DFT results

Within HSE06 on r²SCAN geometries, a Zn atom (bonded to 4 O; 3.16 Å from the defect) at interstitial H (charge -1; as H on metal; nearest metals In at 1.9 Å, In at 2.2 Å, In at 2.5 Å, In at 2.6 Å and Zn at 3.2 Å) in amorphous In-Ga-Zn oxide (In:Ga:Zn = 4:1:1) (remark: such values missed their lab check; a learned potential made the glass; usually not the lowest form at this charge; includes a lasting rearrangement of the glass) is found to have a C_Q(⁶⁷Zn) of 7.9 MHz.